Pt2SSe2Te (P3m1) was studied in PBE+D3(BJ) (remark: doubtful), where its density of states N(E) averaged over approximately E_F ± 0.4 eV equals 0.293 states/eV per atom.
Within PBE, V_Pt^× in tetragonal RhPt (P4/mmm) (32 atoms per supercell) is found to have a density of states N(E) averaged over approximately E_F ± 0.4 eV of 1.618 states/eV per atom.
Within PW91, hexagonal MgBC(11-20) surface (P-6m2) (film thickness 5.7 Å) is found to have a density of states N(E) averaged over approximately E_F ± 0.2 eV of 0.270 states/eV per atom.
Within PBEsol, cubic Na3SI (Pm-3m) (remark: doubtful: it includes the strain energy of another functional's geometry) is found to have a formation energy from the elements of -1.2 eV atom⁻¹.
C_i^× in zinc blende silicon carbide (54 atoms per supercell) was studied in PBE+D3(BJ) (remark: doubtful: the moment doesn't fit the electron count, so bands are partly filled on this k-mesh), where its M_tot per cell equals 0.963 μB and its maximum atom-resolved spin moment equals 0.165 μB.
Within PBEsol, B1 niobium carbide(001) surface (film thickness 8.9 Å) is found to have a density of states N(E) averaged over approximately E_F ± 0.2 eV of 0.395 states/eV per atom.
Within HSE06, trigonal Al3As2Sb(11-20) surface (P3m1) (film thickness 4.1 Å) is found to have an electron affinity χ of 3.4 eV.
Within optB86b-vdW, Pt2Mo-type VNi2(110) surface (film thickness 10.2 Å) is found to have a density of states N(E) averaged over approximately E_F ± 0.2 eV of 0.921 states/eV per atom.
rhombohedral Be3ZnS2Te2 (R3m) was studied in r2SCAN, where its Debye temperature (elastic) equals 388.9 K.
The (110) surface of rock-salt MgS (Fm-3m) (9.2 Å film) was studied in PBEsol, where its γ_surf equals 1.1 J/m².
Within PBE, Zn_Ga (site 2 of 2) in tetragonal manganese thiogallate (I-4) (25% Zn-doped) is found to have a unit-cell parameter a of 5.383 Å, a c of 10.64 Å, an average distance from the dopant site to its 4 nearest neighbors of 2.350 Å and a volumetric strain based on volume per atom of -2.093 %.
The (10-10) surface of GaSe (P63/mmc) (16.3 Å film) was studied in WC (remark: doubtful: it includes the strain energy of another functional's geometry), where its γ_surf equals 0.4 J/m².
Within PBEsol, cubic zirconium carbide(110) surface (film thickness 8.3 Å) is found to have a work function Φ of 3.6 eV. When ZrC (Fm-3m) is measured, the work function is 3.8 eV.
Within PBE, tetragonal Ca2Sb(100) surface (I4/mmm) (film thickness 4.7 Å) is found to have a calculated E_gap of 0.4 eV.
Se_Sn^× (site 4 of 4) in monoclinic Sn4GeSeTe4 (Cm) (pure-element reservoirs, 30-atom supercell) was studied in r2SCAN (remark: doubtful: it includes the strain energy of another functional's geometry), where its formation energy equals 1.2 eV.
Within PBE, K5AuSb2 (R-3m) is found to have an elastic stiffness coefficient c33 of 42.70 GPa and an elastic stiffness coefficient c44 of 2.42 GPa.
P_C (site 6 of 6) in trigonal ZrSiC2 (P3m1) (site fraction 1/18) was studied in PBEsol, where its unit-cell parameter a equals 3.330 Å, its c equals 16.88 Å, its average distance from the dopant site to its 3 nearest neighbors equals 2.325 Å and its volumetric strain based on volume per atom equals 2.732 %.
Within PBEsol, V_Sn^× in monoclinic PtSn4 (C2/c) (tin-rich, 30 atoms/cell) is found to have a formation energy of 1.2 eV.
Within r2SCAN, body-centered cubic potassium(001) surface (film thickness 10.4 Å) (remark: doubtful: it includes the strain energy of another functional's geometry) is found to have a γ_surf of 0.1 J/m². In experiments on K (bcc, Im-3m), the mean surface energy is 0.149 J/m².
Mg substituting for Sc (site 2 of 2) in Sc2Au2SnGe (P-4m2) (1 in 8) was studied in r2SCAN, where its energy of substitution equals 1.4 eV.
Within PET-OMAD-S (machine-learned potential), monoclinic TiPd2PtSi3Ge (Pm) is found to have a formation energy from the elements of -0.5 eV atom⁻¹.
Within LDA, a sheet of Hf2TeSe3 (P-3m1) (1 layer) (remark: doubtful) is found to have a density of states N(E) averaged over approximately E_F ± 0.2 eV of 0.118 states/eV per atom.
The (11-20) surface of Ge2Si (P3m1) (7.9 Å film, hydrogen-capped) was studied in PBEsol, where its calculated E_gap equals 1.1 eV.
Within PET-OMat-S (machine-learned potential), Te_Se (next to 3 Mo) in trigonal TaMoS2Se2 (P3m1) (site fraction 1/8) (remark: doubtful: it includes the strain energy of another functional's geometry) is found to have an energy of substitution of 0.6 eV.
Within revPBE, ZrV (Pm-3m) is found to have a magnetic moment per atom of 1.1 μB/atom.
orthorhombic Au2Ag(010) surface (Immm) (film thickness 10.2 Å) was studied in PBEsol, where its density of states N(E) averaged over approximately E_F ± 0.2 eV equals 0.294 states/eV per atom.
cubic TaNb3C4 (Pm-3m) was studied in r2SCAN (remark: doubtful), where its density of states N(E) averaged over approximately E_F ± 0.4 eV equals 0.334 states/eV per atom.
A two-dimensional structure of Si2AsP was studied in PBE, where its unit-cell parameter a equals 3.616 Å, its unit-cell edge length b equals 20.96 Å and its thickness t measured between outermost atomic centres equals 4.800 Å.
fluorite-type nickel disilicide(111) surface (film thickness 6.2 Å) was studied in PBE, where its density of states N(E) averaged over approximately E_F ± 0.2 eV equals 0.429 states/eV per atom.
Within LAK, O substituting for As (next to 2 Al, 2 Ga and 2 Sc) in ScGaAl2As4 (I4/mmm) (1 in 16) is found to have a density of states N(E) averaged over approximately E_F ± 0.4 eV of 0.232 states/eV per atom.
Nb_W (next to 4 Mo and 4 W) in orthorhombic Ta2W3Mo2 (Fmm2) (8.33% Nb-doped) was studied in PBEsol, where its unit-cell parameter a equals 3.178 Å, its unit-cell edge length b equals 4.520 Å, its c equals 31.35 Å, its average distance from the dopant site to its 8 nearest neighbors equals 2.740 Å and its volumetric strain based on volume per atom equals 0.381 %.
N_i^× in hexagonal Pt2Sn3 (P63/mmc) (30 atoms per supercell) was studied in r2SCAN, where its density of states N(E) averaged over approximately E_F ± 0.4 eV equals 0.292 states/eV per atom.